1. K2TeS2 (Cmc2_1, no. 36): DFT (PBEsol) B_0 22 GPa
2. LaY2Rh3C6 (C2): DFT (PBEsol) (remark: doubtful: it relaxed to a cell whose proportions differ from the given one's by over 8%) B_0 160 GPa
3. Al2Ga3P3Se3 (Pm): MACE-MPA-0 (machine-learned potential) B_0 55 GPa
4. Zr2NiAs4 (P-4m2, no. 115): DFT (PBEsol) B_0 133 GPa